{"formula": "Ca2PtAl3", "sg": "R-3m", "case": "neutral carbon interstitial defect, 24-site supercell, all Δμ = 0 relative to the elemental phases", "xc": "rev-vdW-DF2", "remark": "doubtful: it includes the strain energy of another functional's geometry", "defect formation energy [eV]": 2.12}
{"formula": "InGaAl4As6", "sg": "Cm", "case": "neutral As vacancy (site 2 of 6), 36-atom cell, from the pure elements", "xc": "r²SCAN", "defect formation energy [eV]": 3.85}
{"formula": "BaCu2Al3", "sg": "P6/mmm", "case": "neutral missing copper atom, 36-site supercell, all Δμ = 0 relative to the elemental phases", "xc": "HSE06", "remark": "doubtful: it includes the strain energy of another functional's geometry", "defect formation energy [eV]": 0.94}
{"formula": "Ba2NH", "sg": "R3m", "case": "neutral H interstitial, 28-atom cell, from the pure elements", "xc": "HSE06", "remark": "doubtful: it includes the strain energy of another functional's geometry", "defect formation energy [eV]": 0.16}
{"formula": "RhPtGa4", "sg": "P4/mmm", "case": "neutral Pt-on-Rh antisite, 48-atom cell, from the pure elements", "xc": "PBEsol", "defect formation energy [eV]": -0.42}
{"formula": "InGa4As4Sb", "sg": "Cm", "case": "neutral missing gallium atom (site 3 of 4), 30-site supercell, all Δμ = 0 relative to the elemental phases", "xc": "PBEsol", "defect formation energy [eV]": 2.94}
{"formula": "AgAl7", "sg": "P4/mmm", "case": "neutral missing silver atom, 32-site supercell, μ_Al at the Al-rich limit", "xc": "PET-OMat-S (machine-learned potential)", "defect formation energy [eV]": 0.59}
{"formula": "Fe12CoGe3", "sg": "Pm-3m", "case": "neutral germanium-on-iron antisite defect (site 1 of 3), 32-site supercell, all Δμ = 0 relative to the elemental phases", "xc": "r²SCAN", "remark": "doubtful: it includes the strain energy of another functional's geometry", "defect formation energy [eV]": 0.29}
{"formula": "Al7P2As5", "sg": "Cm", "case": "neutral missing aluminum atom (site 5 of 7), 42-site supercell, all Δμ = 0 relative to the elemental phases", "xc": "r²SCAN", "defect formation energy [eV]": 5.19}
{"formula": "CaRu2O6", "sg": "P-31m", "case": "neutral Ca-on-Ru antisite, 27-atom cell, from the pure elements", "xc": "MACE-MPA-0+D3(BJ) (machine-learned potential)", "defect formation energy [eV]": -3.33}
{"formula": "Hf5Ti2C7", "sg": "P-1", "case": "neutral titanium-on-hafnium antisite defect (site 1 of 3), 42-site supercell, all Δμ = 0 relative to the elemental phases", "xc": "PET-MAD-S 1.6 (machine-learned potential)", "defect formation energy [eV]": 0.27}
{"formula": "LaPtSb", "sg": "P63mc", "case": "neutral missing antimony atom, 24-site supercell, all Δμ = 0 relative to the elemental phases", "xc": "LDA", "remark": "doubtful: it includes the strain energy of another functional's geometry", "defect formation energy [eV]": 3.62}
{"formula": "Ni3Sb", "sg": "Pm-3n", "case": "neutral missing nickel atom, 32-site supercell, μ_Sb at the Sb-rich limit", "xc": "r2SCAN+rVV10", "defect formation energy [eV]": 0.14}
{"formula": "In3Ga4P6As", "sg": "Cm", "case": "neutral missing indium atom (site 2 of 3), 28-site supercell, all Δμ = 0 relative to the elemental phases", "xc": "N12", "remark": "doubtful: it includes the strain energy of another functional's geometry", "defect formation energy [eV]": 4.46}
{"formula": "SnCl2", "sg": "C2/m", "case": "neutral tin self-interstitial, 27-site supercell, μ_Cl at the Cl-rich limit", "xc": "SOGGA", "remark": "doubtful: it includes the strain energy of another functional's geometry", "defect formation energy [eV]": 3.89}
{"formula": "TaRhP", "sg": "P31m", "case": "neutral missing phosphorus atom (3-fold site), 27-site supercell, all Δμ = 0 relative to the elemental phases", "xc": "HSE06", "remark": "doubtful: it includes the strain energy of another functional's geometry", "defect formation energy [eV]": 4.15}
{"formula": "La2Pd4GaAl3", "sg": "C222", "case": "neutral H interstitial, 30-atom cell, from the pure elements", "xc": "PET-MAD-S 1.6 (machine-learned potential)", "remark": "doubtful: it relaxed to a cell whose proportions differ from the given one's by over 8%", "defect formation energy [eV]": -0.12}
{"formula": "Nb2WSe2Te4", "sg": "P3m1", "case": "neutral missing niobium atom (site 2 of 2), 36-site supercell, all Δμ = 0 relative to the elemental phases", "xc": "r²SCAN", "remark": "doubtful: it includes the strain energy of another functional's geometry", "defect formation energy [eV]": 2.32}
{"formula": "Sc6Te2Se", "sg": "C2/m", "case": "neutral Sc vacancy (next to 2 Se), 27-atom cell, from the pure elements", "xc": "PBEsol", "defect formation energy [eV]": 0.98}
{"formula": "CaCdPH", "sg": "P63mc", "case": "neutral missing phosphorus atom, 32-site supercell, all Δμ = 0 relative to the elemental phases", "xc": "r²SCAN", "remark": "doubtful", "defect formation energy [eV]": 2.85}
{"formula": "Cd3B2O6", "sg": "P-1", "case": "neutral cadmium self-interstitial, 44-site supercell, all Δμ = 0 relative to the elemental phases", "xc": "MACE-MPA-0+D3(BJ) (machine-learned potential)", "defect formation energy [eV]": 1.75}
{"formula": "Ir2Zn2Ga", "sg": "P4/mbm", "case": "neutral iridium-on-gallium antisite defect, 30-site supercell, all Δμ = 0 relative to the elemental phases", "xc": "r²SCAN", "defect formation energy [eV]": 2.22}
{"formula": "NbWS2Se2", "sg": "P3m1", "case": "neutral missing selenium atom (site 4 of 4), 48-site supercell, all Δμ = 0 relative to the elemental phases", "xc": "r²SCAN", "remark": "doubtful: it includes the strain energy of another functional's geometry", "defect formation energy [eV]": 1.92}
{"formula": "Sn3Si4Ge7", "sg": "Imm2", "case": "neutral Ge-on-Si antisite (site 1 of 4), 28-atom cell, from the pure elements", "xc": "HSE06", "remark": "doubtful: it includes the strain energy of another functional's geometry", "defect formation energy [eV]": -0.08}
{"formula": "In3AlN2P2", "sg": "P3m1", "case": "neutral aluminum-on-phosphorus antisite defect (next to 4 In), 32-site supercell, all Δμ = 0 relative to the elemental phases", "xc": "r²SCAN", "defect formation energy [eV]": 2.06}
{"formula": "SnGeIn4Se8", "sg": "R3m", "case": "neutral missing selenium atom (next to 1 Ge, 2 In and 1 Sn), 28-site supercell, all Δμ = 0 relative to the elemental phases", "xc": "PBEsol", "defect formation energy [eV]": 1.00}
{"formula": "SrMnNiGe2", "sg": "I-4m2", "case": "neutral missing nickel atom, 25-site supercell, all Δμ = 0 relative to the elemental phases", "xc": "PBEsol", "defect formation energy [eV]": 1.44}
{"formula": "TaMoSe2Te2", "sg": "P3m1", "case": "neutral missing molybdenum atom (next to 6 Te), 36-site supercell, all Δμ = 0 relative to the elemental phases", "xc": "PET-OMat-S (machine-learned potential)", "remark": "doubtful: it includes the strain energy of another functional's geometry", "defect formation energy [eV]": 2.98}
{"formula": "ordered Hg0.5Zn0.5Te", "sg": "P1", "case": "neutral missing tellurium atom (site 2 of 6), 24-site supercell, all Δμ = 0 relative to the elemental phases", "xc": "PBEsol", "defect formation energy [eV]": 1.51}
{"formula": "Sr2Au3Zn4Al", "sg": "P-4m2", "case": "neutral gold self-interstitial, 30-site supercell, all Δμ = 0 relative to the elemental phases", "xc": "AM05", "remark": "doubtful: it includes the strain energy of another functional's geometry", "defect formation energy [eV]": 0.50}
{"formula": "Ta2W3MoN6", "sg": "Cm", "case": "neutral missing nitrogen atom (next to 1 Ta and 5 W), 36-site supercell, all Δμ = 0 relative to the elemental phases", "xc": "MS0", "remark": "doubtful: it includes the strain energy of another functional's geometry", "defect formation energy [eV]": -0.04}
{"formula": "PbSnTe2", "sg": "Pmma", "case": "neutral tin-on-lead antisite defect, 32-site supercell, all Δμ = 0 relative to the elemental phases", "xc": "AM05", "remark": "doubtful: it includes the strain energy of another functional's geometry", "defect formation energy [eV]": 0.28}